DFT results

Ge–Ge bond oxidation in GeH(OH)₂-GeH₃ (a germanium cluster model) by H₂O₂ in aqueous solution, 3 further explicit waters, etchant at 1 mol/L, multistep oxidation by PBE0-D3(BJ)/SMD//B3LYP-D4 (remark: this method missed its lab check; a lower path may exist; ωB97M-V's barriers for Ge and SiGe are far above those from measured etch rates) => Gibbs energy barrier at 25 °C (largest rise from the reactants or any minimum reached first) 126.5 kJ/mol, log10 of the Eyring rate per bond in s⁻¹ (25 °C, 1 mol/L of etchant) -9.4
the aqueous cleavage of the Si-Si bond of Si(SiH3)(PH2)(OH)-SiH3 (a cluster model of silicon with phosphorus) by HF2⁻, 3 further explicit waters, etchant at 1 mol/L, an alternative to the lowest path found, associative path by LC-ωPBE-D3(BJ)/SMD//B3LYP-D4 (remark: this method missed its lab check) => Gibbs energy barrier at 25 °C (largest rise from the reactants or any minimum reached first) 95.9 kJ/mol
silicon nitride wet-etch step in which aqueous H₃O⁺ breaks the Si-N bond of the model cluster Si(NHSiH₃)F₂-NHSiH₃ by acid hydrolysis, 3 further explicit waters, etchant at 1 mol/L, an alternative to the lowest path found, associative path by r²SCAN-D4/SMD//B3LYP-D4 (remark: this method missed its lab check; ωB97M-V's Si-N barriers are far below those from measured etch rates) => Gibbs energy barrier at 25 °C (largest rise from the reactants or any minimum reached first) 58.1 kJ/mol
HCl-assisted H₂O₂ oxidation of the Si-Si bond of the Si model cluster Si(SiH₃)₂(OH)-SiH₃ in aqueous solution, 3 further explicit waters, etchant at 1 mol/L, its parts already together, an alternative to the lowest path found, one-step oxidation by ωB97M-V/C-PCM//B3LYP-D4 (remark: this method missed its lab check; probably too high, as this functional overestimates saddles with a long O-O bond) => Gibbs energy barrier at 25 °C (largest rise from the reactants or any minimum reached first) 127.4 kJ/mol
Si-O bond breaking by acid hydrolysis (H₃O⁺, aqueous) in the Si(CH₃)(OH)₂-OSi(OH)₃ cluster model of a low-dielectric-constant organosilicate, 3 further explicit waters, etchant at 1 mol/L, associative path by PBE0-D3(BJ)/SMD//B3LYP-D4 (remark: this method missed its lab check; probably too high, as the hydronium must stay beside the bond) => Gibbs energy barrier at 25 °C (largest rise from the reactants or any minimum reached first) 100.1 kJ/mol, log10 of the Eyring rate per bond in s⁻¹ (25 °C, 1 mol/L of etchant) -4.8
aqueous cleavage of the Si-O bond of Si(OSi(OH)3)2(OH)-OSi(OH)3 (a cluster model of SiO2) by HF2⁻, 3 further explicit waters, etchant at 1 mol/L, an alternative to the lowest path found, associative path by r²SCAN-D4/SMD//B3LYP-D4 (remark: this method missed its lab check) => Gibbs energy barrier at 25 °C (largest rise from the reactants or any minimum reached first) 53.7 kJ/mol
silicon nitride wet-etch step in which aqueous H₃O⁺ breaks the Si-N bond of the model cluster Si(NH₂)₃-N(SiH₃)₂ by acid hydrolysis, 3 further explicit waters, etchant at 1 mol/L, associative path by DLPNO-CCSD(T)/CBS//B3LYP-D4 plus ωB97M-V/SMD solvation (remark: this method missed its lab check; probably overstates the barrier, as another protonated group would leave first; ωB97M-V's Si-N barriers are far below those from measured etch rates) => Gibbs energy barrier at 25 °C (largest rise from the reactants or any minimum reached first) 85.8 kJ/mol, log10 of the Eyring rate per bond in s⁻¹ (25 °C, 1 mol/L of etchant) -2.2
the aqueous cleavage of the Si-N bond of Si(OH)3-NHSiH3 (a cluster model of silicon nitride) by HF2⁻ with NH4⁺, 3 further explicit waters, etchant at 1 mol/L, its parts already together, an alternative to the lowest path found, associative path by ωB97M-V/SMD//B3LYP-D4 (remark: this method missed its lab check; ωB97M-V's Si-N barriers are far below those from measured etch rates) => Gibbs energy barrier at 25 °C (largest rise from the reactants or any minimum reached first) 60.4 kJ/mol
aqueous-phase hydrolysis of the Ge-Si linkage by water in the Ge(GeH₃)(SiH₃)(OH)-SiH₃ cluster representing SiGe, 3 further explicit waters, in pure water, an alternative to the lowest path found, direct path with no adduct by PBE0-D3(BJ)/SMD//B3LYP-D4 (remark: this method missed its lab check; rough, as a constrained structure stands in for a saddle; ωB97M-V's barriers for Ge and SiGe are far above those from measured etch rates) => Gibbs energy barrier at 25 °C (largest rise from the reactants or any minimum reached first) 167.1 kJ/mol
breaking of the Ge-Si bond in a cluster model of SiGe, Ge(SiH₃)₂(OH)-SiH₃, on reaction with OH⁻ in the aqueous phase, 3 further explicit waters, etchant at 1 mol/L, an alternative to the lowest path found, associative path by r²SCAN-D4/SMD//B3LYP-D4 (remark: this method missed its lab check; rough, as a constrained structure stands in for a saddle; ωB97M-V's barriers for Ge and SiGe are far above those from measured etch rates) => Gibbs energy barrier at 25 °C (largest rise from the reactants or any minimum reached first) 88.7 kJ/mol
aqueous Si–N bond cleavage by HF at a Si(NH₂)-NH corner site of the Si₄(NH)₆ cage model of silicon nitride (other corners H-terminated), 3 further explicit waters, etchant at 1 mol/L, direct path with no adduct by ωB97M-V/C-PCM//B3LYP-D4 (remark: this method missed its lab check; ωB97M-V's Si-N barriers are far below those from measured etch rates) => Gibbs energy barrier at 25 °C (largest rise from the reactants or any minimum reached first) 29.3 kJ/mol, log10 of the Eyring rate per bond in s⁻¹ (25 °C, 1 mol/L of etchant) 7.7
the aqueous cleavage of the Si-O bond of SiF3-OSi(NH2)3 (a cluster model of silicon oxynitride) by water (helped by H3PO4), 3 further explicit waters, etchant at 1 mol/L, associative path by r²SCAN-D4/SMD//B3LYP-D4 (remark: this method missed its lab check) => Gibbs energy barrier at 25 °C (largest rise from the reactants or any minimum reached first) 31.8 kJ/mol, log10 of the Eyring rate per bond in s⁻¹ (25 °C, 1 mol/L of etchant) 7.2